Simulation summary

compound & symmetry & theory & result \\
\hline
MgNi$_2$Sn$_2$ & Cmcm, orthorhombic & DFT (r2SCAN) & mean atomic volume 19.3 Å3/atom \\
Hf$_3$Te$_4$ & C2/m, monoclinic & DFT (LDA) & crystal density 9.98 g/cm^3; E$_{hull}$ (compound itself excluded from the hull) 25 meV per atom; electronic density of states at the Fermi level N(E$_F$) 0.46 per eV per atom \\
NiS$_4$V$_2$ & P$\bar{3}$m1, trigonal & r2SCAN+U+rVV10 & exfoliation energy 23.4 meV/Å²; exfoliation energy per unit area without the van der Waals term 4.21 meV/Å² \\
CrS$_6$Ta$_2$ & C2/m, monoclinic & r2SCAN+rVV10 & ΔE$_f$ -1.11 eV atom⁻¹ \\